1. L21 Ru<sub>2</sub>AlTi: DFT-r2SCAN density of states within about 0.2 eV of the Fermi level 0.845 states/eV per atom, mean Fermi velocity 3.459 10⁵ m/s